First-principles data

r2SCAN gives a Zn atom (bonded to 4 O; 2.88 Å from the defect) at interstitial H (charge -1; as a hydroxyl; nearest metals Ga at 2.4 Å, Zn at 2.5 Å, Zn at 2.5 Å, Zn at 2.9 Å and Ga at 3.1 Å) in InGaZnO4 in a low-density amorphous state at 5.53 g/cm³ (remark: not checked against measurements; a learned potential made the glass; it may ionize in a larger cell; metals trap two of the electrons, and in HSE06 such forms are almost never as stable as charge +1; includes a lasting rearrangement of the glass; without the cell's charged background, about 0.2 eV higher per unit of positive charge; with the core hole its sign may differ) an initial-state Zn 1s core-level shift (CLS) from the mean Zn binding energy in the defect-free film of -0.33 eV and an initial-state Zn 1s core-level binding energy shift relative to the same atom in the defect-free structure of -0.28 eV.